Q: What does r2SCAN meta-GGA give for orthorhombic Sc5Si4 (1 0 0) in #64?
A: The surface energy γ is 1.2 J m-2.

Task: estimate the r2SCAN meta-GGA result for A15 Ti3Au (1 1 1).
Answer: surface energy γ 2.2 J m-2

Task: estimate the r2SCAN meta-GGA result for hexagonal HfRe2 (10-10) in #194.
Answer: surface energy γ 3.0 J m-2

Task: estimate the r2SCAN meta-GGA result for the (100) surface of LaCoAsH in P4/nmm.
Answer: surface energy γ 1.2 J m-2

Task: estimate the r2SCAN+rVV10 result for tetragonal MgCdZn2Te4 (0 0 1) in #121.
Answer: surface energy γ 0.5 J m-2

Q: What does r2SCAN+rVV10 give for cubic Ta (1 1 0) in #229?
A: The surface energy γ is 2.9 J m-2.
Experimentally, Ta (Im-3m) has a mean surface energy of 2.5 J/m² (at the melting point).

Task: estimate the r2SCAN meta-GGA result for orthorhombic InWO4 (0 1 0) in #65.
Answer: surface energy γ 0.8 J m-2

Q: What does r2SCAN meta-GGA give for trigonal BaCu2GeS4 (10-12) in #152?
A: The surface energy γ is 0.5 J m-2.

Q: What does r2SCAN+rVV10 give for the (310) surface of Zr2Se in Pnnm?
A: The surface energy γ is 1.6 J m-2.

Q: What does r2SCAN meta-GGA give for CsCl-type IrGa (2 1 0) in #221?
A: The surface energy γ is 1.4 J m-2.

Task: estimate the r2SCAN meta-GGA result for orthorhombic Lu3Pd2Ga9 (0 1 1) in #71.
Answer: surface energy γ 1.1 J m-2

Q: What does r2SCAN+rVV10 give for orthorhombic La5Au2As (1 1 0) in #55?
A: The surface energy γ is 0.9 J m-2.